Computed values

When the (10-10) surface plane of Al1 Co1 U1 (space group P-62m, hexagonal) (22.3 Å film) is calculated with r2SCAN meta-GGA (remark: doubtful), the total magnetic moment per atom is 0.58 μ_B/atom.
When AgAl5Se8 (space group P-42m) is calculated with PET-OMAD-S+D3(BJ) (machine-learned potential), the V/N is 22.9 A^3/atom.
When ordered K1.5Na0.5ZnSn (space group Pm, monoclinic) is calculated with r2SCAN meta-GGA, the a-axis lattice constant is 6.483 Å, the unit-cell edge length b is 6.087 Å and the unit cell dimension c is 6.971 Å.
When ordered Ga0.4Al0.6As0.2Sb0.8 (space group Cm, monoclinic) is calculated with PET-OMat-S (machine-learned potential), the lowest optical phonon frequency at Γ (imaginary shown as negative) is 48.61 1/cm.